According to r2SCAN, NaAlPH (P6_3mc, #186) (under 7.5 GPa pressure) (remark: without LO-TO splitting) has a highest Γ-point phonon frequency of 1794 1/cm. According to PBEsol, YMn2Sn2 (I4/mmm, #139) (fixed YMn2Ge2 cell) (remark: without LO-TO splitting) has a highest Γ-point phonon frequency of 343 1/cm. According to r2SCAN, In2GaAlP4 (Cm) (-1.2% biaxial strain in the (100) plane) (remark: without LO-TO splitting) has a highest Γ-point phonon frequency of 429 1/cm. At the GFN1-xTB (tight binding) level, Pb3GeSe4 (R-3m, #166) (remark: without LO-TO splitting) shows a highest Γ-point phonon frequency of 191 1/cm. According to PET-MAD-S 1.6 (machine-learned potential), TiV5W2 (I4/mmm) (remark: without LO-TO splitting) has a highest Γ-point phonon frequency of 280 1/cm. At the PET-MAD-S 1.6 (machine-learned potential) level, SnHg2TeSSe (P2_1, #4) (remark: without LO-TO splitting) shows a highest Γ-point phonon frequency of 277 1/cm. According to PBEsol, HgZnSn2As4 (I-4, #82) (remark: without LO-TO splitting) has a highest Γ-point phonon frequency of 229 1/cm. At the r2SCAN level, Cs4ZnP2 (R-3m, #166) (-1.6% isotropic strain within the (0001) plane) (remark: without LO-TO splitting) shows a highest Γ-point phonon frequency of 413 1/cm.